DFT results

Within DFT (PBEsol), orthorhombic GaAu₃Ca₂ (space group Pmm2, no. 25) (lattice parameters set to Ba₂Au₃Ga values) is found to have a lowest optical phonon at the zone centre (negative if imaginary) of 17.38 cm⁻¹.

tetragonal AlGaN₂ (space group P4/nmm, no. 129) was studied in DFT (PBEsol), where its lowest optical phonon at the zone centre (negative if imaginary) equals 157.0 cm⁻¹, its mean lattice thermal conductivity at 300 K equals 18.05 W/(m K), its lattice thermal conductivity across the c axis at 300 K equals 20.27 W/(m K), its lattice thermal conductivity along the c axis at 300 K equals 13.62 W/(m K) and its mean lattice thermal conductivity at 300 K with a single isotope of each element equals 18.14 W/(m K).

rhombohedral Al₄GaSb₃As₂ (space group R3m, no. 160) was studied in DFT (PBEsol), where its lowest optical phonon at the zone centre (negative if imaginary) equals 37.03 cm⁻¹.

Within r2SCAN meta-GGA, tetragonal B₂NP (space group P4̄m2, no. 115) (at p = 4 GPa) is found to have a lowest optical phonon at the zone centre (negative if imaginary) of 428.1 cm⁻¹.

Within DFT (PBEsol), tetragonal NiCo₂W (space group I4/mmm, no. 139) is found to have a lowest optical phonon at the zone centre (negative if imaginary) of 164.7 cm⁻¹.

Hf2NbIn (space group P4/mmm) was studied in DFT (PBEsol), where its lowest optical phonon at the zone centre (negative if imaginary) equals 104.8 cm⁻¹, its resistivity from phonons at 300 K (in the basal plane) equals 29.51 μΩ cm, its resistivity from phonons at 300 K (along c) equals 90.40 μΩ cm, its electron-phonon coupling constant λ equals 0.734 and its electrons' mean free path at 300 K equals 2.980 nm.

Within BEEF-vdW, CaCu2Te2 (space group P-3m1) is found to have a lowest optical phonon at the zone centre (negative if imaginary) of 28.41 cm⁻¹.

monoclinic HgCu₂SiSe₂Te₂ (space group C2, no. 5) was studied in PET-MAD-S 1.6 (machine-learned potential), where its lowest optical phonon at the zone centre (negative if imaginary) equals 38.19 cm⁻¹.